DFT results

According to DFT-r2SCAN, a Be–Be defect pair (Be_B–Be_B) in c-boron nitride (charge 0, atom: N with 2 B at 1.48 Å and 2 Be at 1.65 to 1.67 Å, 1.7 Å from the defect) (remark: the ground state's spin is unsure) has a Bader charge of N (ground state) of -2.08 e.

According to DFT-r2SCAN, a N–Sr defect pair (N_O–Sr_Hf) in monoclinic hafnium oxide (charge +3, on the O site with 3 Hf at 2.04 to 2.14 Å, atom: N with 2 O at 1.27 to 1.29 Å, 2 Hf at 2.30 to 2.87 Å and 1 Sr at 2.71 Å, part of the defect) has a Bader charge of N (ground state) of 0.52 e.

At the r2SCAN on r2SCAN+rVV10 geometries level, an N atom (bonded to 2 C, and to Al of the surface) of intact adsorbed pyridine on hydroxylated α-Al2O3(0001), with 5.1 terminal OH and 5.1 bridging OH per nm² (coverage 0.73 per nm²) (remark: a bond of the surface opens) shows a Bader charge of N (ground state) of -1.49 e, a Bader charge of N (with the core hole, counting its charge) of -1.29 e and an adsorbate's gain of Bader electrons with the core hole (which overstates the charge transfer) of 0.14.

At the r2SCAN on r2SCAN+rVV10 geometries level, an N atom (in C8H26N4Zr; bonded to H, 2 C and Zr; donating an H bond to O; one of 2 alike) of reacted Zr(NMe2)4 (turned into C8H26N4Zr (with H2 from the slab, on O)) on hydroxylated anatase TiO2(001) at a terminal OH coverage of 4.7 nm⁻² (surface concentration Γ = 0.78 nm⁻²) (remark: the real surface's full reconstruction is left out; other products may be lower) shows a Bader charge of N (ground state) of -1.23 e, a Bader charge of N (with the core hole, counting its charge) of -1.23 e, an adsorbate's gain of Bader electrons with the core hole (which overstates the charge transfer) of 0.12 and a range of the initial-state N 1s shifts over the like atoms (highest less lowest) of 0.28 eV.